DFT results

compound & space group & system & functional & remark & result \\
\hline
otherwise H-covered Si(001)-2×1 & - & reaction Ge2H5* + H* → GeH2* + GeH4(g) (elimination from an adsorbed fragment; the group's GeH3 leaves with the other site's H, and its Ge atom bonds to that site) at the two atoms of one dimer (Si-Ge2H5 and Si-H), 2.36 nm² cell & HSE06-D3(BJ)//r²SCAN+rVV10 with a ωB97M-V cluster correction & not checked against measurements; a higher saddle may lie on the way; the saddle covers only part of the step & reaction barrier 2.71 eV \\
wurtzite gallium nitride & P6$_3$mc & Zn$_{Ga}$-Cd$_{Ga}$ pair, charge -1, spin 1/2, about C1 symmetry, nucleus: Ga with 4 N at 1.92 to 1.96 Å, 3.54 Å from the atom with the most spin & DD-PBE0 on HSE06 geometries & - & e²qQ/h for ⁶⁹Ga -9.14 MHz; atomic spin population (Voronoi partitioning) -0.002 electrons \\
the second intermediate in the aqueous cleavage of the Si-O bond of Si(OH)3-OH by HF2⁻ & - & 4 further explicit waters, etchant at 1 mol/L, associative path; at this point: adduct & ωB97M-V/SMD//B3LYP-D4 & - & Wiberg bond order between the central Si and the leaving O 0.40; IAO charge on the central Si atom 1.92 e; leaving O atom charge (IAO) -0.73 e; Wiberg bond order of the new Si–F bond 0.50 \\
HCl attack on a MoO$_2$(OH)-OMoO$_2$OH cluster representing MoO$_3$ with Mo–O bond rupture in aqueous medium & - & 3 further explicit waters, etchant at 1 mol/L, its parts already together, a path on which the metal first binds the new group & r²SCAN-D4/SMD//B3LYP-D4 & this method missed its lab check; includes the metal's uptake of water; the metal may hold too few waters; forms with a further bridge, which can be much lower, were left out & free energy of the pre-reaction complex with respect to the isolated reactants at 25 °C -6.9 kJ mol⁻¹; free energy of the Mo–Cl bond-forming transition state TS1 relative to the isolated reactants at 25 °C 13.4 kJ mol⁻¹; G(intermediate) − G(separated reactants) at 25 °C (bond intact, new non-aqua ligand on the metal) -14.2 kJ mol⁻¹; free energy of the second transition state (Mo–O bond breaking and hydrogen transfer) with respect to the isolated reactants at 25 °C 20.5 kJ mol⁻¹; ΔG$_{PC}$ relative to isolated reactants (T = 25 °C) 7.4 kJ mol⁻¹ \\
polar Pca2₁ phase of ZrO$_2$ with 6.25 cat.% Nd and compensating vacancies on 1.56% of O sites & - & (111) film at +2% biaxial strain, one quasi-random Zr30Nd2O63 cell, uniform polarization reversal through the tetragonal structure & HSE06 on r²SCAN+rVV10 geometries & not checked against measurements; probably an upper bound; the tetragonal structure is distorted & activation barrier for ferroelectric switching 25.6 meV per formula unit \\
bimolecular gas-phase exchange In(CH$_3$)F$_2$ + Al(CH$_3$)$_3$ → In(CH$_3$)$_2$F + Al(CH$_3$)$_2$F & - & - & ωB97X-D3(BJ) & - & reaction entropy change ΔS at 298 K and a pressure of 1 bar 6.0 J/(mol K); reaction zero-point energy change ΔE$_{ZPE}$ 2.8 kJ mol⁻¹ \\
reaction Ni(Me-amd)* → Ni* + Me-amd* on Si-terminated NiSi2(111) precovered with 5.2 CH3 per nm² & - & 1.15 nm² cell, Me-amd: N,N'-dimethylacetamidinate & rev-vdW-DF2 & the barrier may be too high, as the path starts above the reactants' lowest state; the saddle has no imaginary mode on a rigid slab & Ni–N distance in the transition state, breaking bond 2.38 Å; total net Bader charge of the adsorbed species in the TS geometry -1.03 e; zero-point vibrational energy correction to the forward reaction barrier -0.05 eV \\
CH$_2$C(C)O* dissociation to CHC(C)O* + H* on the RuAl(110) surface exposing both Al and Ru & - & - & rev-vdW-DF2 & - & C–H distance in the transition state, breaking bond 1.66 Å; imaginary frequency of the transition state (magnitude, rigid slab) 839 cm-1; total net Bader charge of the adsorbed species in the TS geometry -1.96 e; zero-point vibrational energy correction to the forward reaction barrier -0.22 eV \\
fluorinated α-Al$_2$O$_3$(1$\bar{1}$02) (8.2 nm⁻² terminal F, 8.2 nm⁻² bridging F) with adsorbed CO & - & coverage 0.82 per nm², intact & rev-vdW-DF2//r²SCAN+rVV10 & not checked against measurements; the surface is metastable, as it has a lower form & adsorption energy E$_{ads}$ (negative = exothermic) -0.16 eV \\
Sc at the bcc Mo Σ3(110) twist grain boundary & - & one solute atom per 0.84 nm² & RPBE & the same calculation in r2SCAN missed its lab check & lowest segregation energy, referenced to a substitutional site in bulk Mo (negative values favour segregation) 0.12 eV \\
(101)-oriented alpha-cristobalite SiO$_2$ with 4.9 Q3 Si-OH surface sites per nm² & - & band of the Si-O stretch of O bonded to Hf and Si (mixed with the Hf-O stretch of O bonded to Hf and Si; one mode per cell) at the reacting site after the step O-HfBr3* + H2S → O-HfBr2(SH)* + HBr (earlier: HfBr4 binds at O-H and loses Br as HBr), 1.6 nm² cell & rev-vdW-DF2 & such values missed their lab check in r2SCAN+rVV10; the product may have lower forms & ω$_{harm}$ 993 cm-1 \\
single layer Sn$_2$SeTe of SnS type (upper: Sn and Se, lower: Sn and Te) & - & in a form with the polar displacement along the diagonal, on its own relaxed lattice & DFT-LDA & not checked against measurements & energy relative to the polar phase 2.23 meV per 4-atom cell \\
amorphous multicomponent oxide with In, Ga and Zn cations in a mole ratio of 1:1:4 & - & O atom (bonded to 1 In, 1 Ga and 2 Zn; 2.93 Å from the defect) at interstitial H (charge +1; as a hydroxyl; nearest metals Zn at 2.3 Å, Ga at 2.4 Å, Zn at 2.5 Å, Ga at 2.6 Å and Zn at 3.1 Å) & r²SCAN & not checked against measurements; a learned potential made the glass; includes a lasting rearrangement of the glass; without the cell's charged background, about 0.2 eV higher per unit of positive charge; with the core hole its sign may differ & initial-state oxygen 1s core-electron binding energy minus its mean value in the film without defects 0.30 eV; O 1s binding energy shift in the initial-state approximation, relative to the same atom without the defect 0.38 eV \\
the reaction Al(CH3)3* → Al(CH3)2* + CH3* on Al/Rh-terminated RhAl(110) precovered with 11.9 F per nm² & - & 1.01 nm² cell & harmonic transition-state theory on optB88-vdW//rev-vdW-DF2 & the same calculation in rev-vdW-DF2 missed its lab check on clean surfaces' barriers; the layer has a lower arrangement that the search missed; the saddle has no imaginary mode on a rigid slab; the surface itself rearranges; counts from the reactant's rearranged layer; may include a further rebuilding of the surface; may be too fast, as any rise to the separated fragments isn't counted & log10 of the reactive sticking probability at 300 °C, assuming no blocking by the layer 0.0 \\
B4 zinc oxide & - & S$_{O}$-N$_{O}$ pair, charge 0, spin 1/2, about Cs symmetry, nucleus: N with 4 Zn at 1.97 to 1.98 Å, part of the defect and with the most spin & PBEsol on HSE06 geometries & - & isotropic part of the nitrogen-14 hyperfine tensor 16.2 MHz; nitrogen-14 anisotropic hyperfine parameter (A∥ − a)/2 23.0 MHz; C$_Q$(¹⁴N) 3.26 MHz; atomic spin population (Voronoi partitioning) 0.492 electrons \\
monoclinic ZrO2 & P21/c & La on Zr's site next to Ta on Zr's site, charge -1, spin 1/2, about C1 symmetry, nucleus: Zr with 7 O at 2.05 to 2.27 Å, 3.41 Å from the atom with the most spin & HSE & hardly checked against measurements for such a metal; the isotropic part is numerically unsure by about 3 MHz; the isotropic part lacks core polarization & smallest-magnitude principal value of the ⁹¹Zr hyperfine tensor -11.5 MHz; ⁹¹Zr hyperfine interaction tensor eigenvalue of second-largest magnitude -12.9 MHz; largest-magnitude principal value of the ⁹¹Zr hyperfine tensor -13.6 MHz \\